{"compound": "Ti2Ag", "space_group": "I4/mmm", "system": "(101) surface, ending in half a plane of Ag over Ti", "method": "DFT (r2SCAN)", "out-of-plane displacement of outer silver atoms (positive away from the slab centre) [Å]": -0.06}
{"compound": "monoclinic HfO2", "system": "complex of a Ba-on-Hf substitution and a Mg-on-Hf substitution", "method": "hybrid DFT (HSE06)", "remark": "the host may rearrange around Ba_Hf–Mg_Hf(-2); the host may rearrange around Ba_Hf(0)", "complex binding energy (Ba_Hf⁰ + Mg_Hf²⁻ → (Ba_Hf–Mg_Hf)²⁻, energy released on pairing) [eV]": 1.84}
{"compound": "Li4InAsO6", "space_group": "C2", "system": "In on As's site", "method": "r2SCAN with HSE06 band edges", "zero-phonon transition energy for electron capture by the q = -1 defect [eV]": 3.29, "dFC (electron capture, initial charge state -1) [eV]": 1.32, "average phonon energy for electron capture in charge state -1 [meV]": 60, "lower limit on the Huang–Rhys factor for electron capture by a center of charge -1": 22.1, "classical CC-diagram barrier to nonradiative electron trapping by a defect of charge -1 [eV]": 0.74, "peak photon energy emitted if electron capture by the -1 charge state is radiative [eV]": 1.97}
{"compound": "α-quartz O2Si", "space_group": "P3221", "system": "complex of a S-on-O substitution and a Si vacancy", "method": "DFT (r2SCAN)", "remark": "the host may rearrange around v_Si(-2)", "complex binding energy (S_O⁰ + V_Si²⁻ → (S_O–V_Si)²⁻, energy released on pairing) [eV]": 4.40}
{"compound": "C11H16Cl3N5Pd", "space_group": "P-1", "system": "N vacancy, site 2i at 0.1 0.8 0.45", "method": "r2SCAN+rVV10 with HSE06 band edges", "(+/0) defect level above the top of the valence band [eV]": 0.90, "(+/0) defect level below the bottom of the conduction band [eV]": 2.96, "(0/-) defect level above the top of the valence band [eV]": 3.24, "(0/-) defect level below the bottom of the conduction band [eV]": 0.62}
{"compound": "kesterite Cu2ZnGeS4", "space_group": "I-4", "system": "(112) surface, ending in 3 S (out of 4 S) over Cu2ZnGe, from the bulk band edges", "method": "DFT (r2SCAN)", "ionization energy [eV]": 5.69}
{"compound": "YWN3", "space_group": "C2/c", "system": "interstitial H", "method": "r2SCAN with HSE06 band edges", "(+/0) defect level above the top of the valence band [eV]": 2.67, "(+/0) defect level below the bottom of the conduction band [eV]": 0.71}
{"compound": "pseudobrookite-type Ga2O5Ti(001) surface", "system": "terminated by Ga over O", "method": "DFT (r2SCAN)", "γ_surf [J/m2]": 1.09}